Computed values

When F-site Cl in monoclinic tritin octafluoride in No. 14 (site 4e at 0.31 0.04 0.14) is calculated with r²SCAN+rVV10 with HSE06 band edges (remark: further charges may be stable), the emission FWHM at room temperature for electron capture in charge state +1 is 0.68 eV.